CaInNi2Zn2 in P-3m1, in the unit cell of CaNi2AgZn2 / PBEsol / near-Fermi-level density of states (DOS, window half-width ≈ 0.2 eV): 0.402 states/eV per atom
NbO3Sr in R-3c / PBEsol / near-Fermi-level density of states (DOS, window half-width ≈ 0.2 eV): 0.260 states/eV per atom / total energy with respect to the I4/mcm structure: 0.040 meV per atom
Hf2PdW in P4/mmm / TPSS / near-Fermi-level density of states (DOS, window half-width ≈ 0.2 eV): 0.676 states/eV per atom / average band velocity magnitude at E_F: 4.443 10⁵ m/s
NbP2V in Pmc21 / PBEsol / near-Fermi-level density of states (DOS, window half-width ≈ 0.2 eV): 0.409 states/eV per atom / arithmetic mean of the Voigt and Reuss shear moduli: 116.4 GPa / Hill Young's modulus E_H: 284.0 GPa / ν (Hill average): 0.220 / polycrystalline longitudinal sound velocity: 7.382 km s⁻¹ / transverse wave speed c_T in a polycrystalline solid: 4.425 km s⁻¹
Al2LaPt3 in P6/mmm, +4.5% [0001]/[11-20] shear strain / LDA / near-Fermi-level density of states (DOS, window half-width ≈ 0.2 eV): 0.332 states/eV per atom
Al4PtRu3 in Pmmm, in the unit cell of Ru3NiAl4 / r2SCAN / near-Fermi-level density of states (DOS, window half-width ≈ 0.2 eV): 0.471 states/eV per atom
C2Ta3 in P-3m1 / r²SCAN+SOC / near-Fermi-level density of states (DOS, window half-width ≈ 0.2 eV): 0.480 states/eV per atom
AuGaMgY in F-43m / TM (remark: doubtful) / near-Fermi-level density of states (DOS, window half-width ≈ 0.2 eV): 0.333 states/eV per atom / average band velocity magnitude at E_F: 8.237 10⁵ m/s
CoEuGe3 in I4mm / PBEsol+U+SOC / near-Fermi-level density of states (DOS, window half-width ≈ 0.2 eV): 0.403 states/eV per atom / maximum local spin moment: 6.638 μB / largest orbital moment magnitude on any atom: 0.088 μB
Mg3YAu4 in P4/mmm / MS2 / near-Fermi-level density of states (DOS, window half-width ≈ 0.2 eV): 0.407 states/eV per atom
AgAu2W in P4/mmm / AM05 / near-Fermi-level density of states (DOS, window half-width ≈ 0.2 eV): 0.562 states/eV per atom / average band velocity magnitude at E_F: 5.343 10⁵ m/s
LaAuZn3 in I4mm, on the lattice of SrAuZn3 / vdW-DF2 / near-Fermi-level density of states (DOS, window half-width ≈ 0.2 eV): 0.807 states/eV per atom
Ga2PtRh3 in P2/m, (001) plane strained biaxially by +2% / r2SCAN / near-Fermi-level density of states (DOS, window half-width ≈ 0.2 eV): 0.690 states/eV per atom / energy difference ΔE with respect to the unstrained lattice: 11.87 meV per atom / mean biaxial stress (tension positive): 6.424 GPa
ordered PdAl0.5Ga0.5 in P4/mmm / HSE12 / near-Fermi-level density of states (DOS, window half-width ≈ 0.2 eV): 0.238 states/eV per atom / average band velocity magnitude at E_F: 12.33 10⁵ m/s / arithmetic mean of the Voigt and Reuss shear moduli: 47.88 GPa / Hill Young's modulus E_H: 131.0 GPa / c11: 247.7 GPa / c12: 99.20 GPa
ordered CaGa1.5Al0.5 in Cm / PBEsol / near-Fermi-level density of states (DOS, window half-width ≈ 0.2 eV): 0.351 states/eV per atom / arithmetic mean of the Voigt and Reuss shear moduli: 36.85 GPa / Hill Young's modulus E_H: 90.49 GPa / Drude ħω_p (rms average over x, y and z): 3.490 eV / orientation-averaged ρλ product: 23.47 10⁻¹⁶ Ω m² / ν (Hill average): 0.228
AlBNP in Pmm2, (010) plane strained biaxially by -2% / PBEsol / near-Fermi-level density of states (DOS, window half-width ≈ 0.2 eV): 0.171 states/eV per atom / average band velocity magnitude at E_F: 8.413 10⁵ m/s / mean biaxial stress (tension positive): -3.236 GPa
C4Si3Ta in P3m1 / MS-PBEl / near-Fermi-level density of states (DOS, window half-width ≈ 0.2 eV): 0.301 states/eV per atom
Cu2GeNi2 in P-3m1 / HSE06 / near-Fermi-level density of states (DOS, window half-width ≈ 0.2 eV): 0.412 states/eV per atom
CuGa2Ir in Fm-3m, in the unit cell of LiIrGa2 / optB88-vdW / near-Fermi-level density of states (DOS, window half-width ≈ 0.2 eV): 0.397 states/eV per atom / average band velocity magnitude at E_F: 8.003 10⁵ m/s
Ni2Ta2Y in I4/mmm / r2SCAN / near-Fermi-level density of states (DOS, window half-width ≈ 0.2 eV): 1.349 states/eV per atom
AlGeZr in P-62m / HSE06 / near-Fermi-level density of states (DOS, window half-width ≈ 0.2 eV): 0.515 states/eV per atom
RhSiY2 in Amm2 / LDA / near-Fermi-level density of states (DOS, window half-width ≈ 0.2 eV): 0.690 states/eV per atom / average band velocity magnitude at E_F: 2.998 10⁵ m/s
AgTi2Zn in I4/mmm / LDA / near-Fermi-level density of states (DOS, window half-width ≈ 0.2 eV): 1.170 states/eV per atom / average band velocity magnitude at E_F: 3.641 10⁵ m/s
CdZrIrNi in F-43m / BLYP+SOC / near-Fermi-level density of states (DOS, window half-width ≈ 0.2 eV): 0.665 states/eV per atom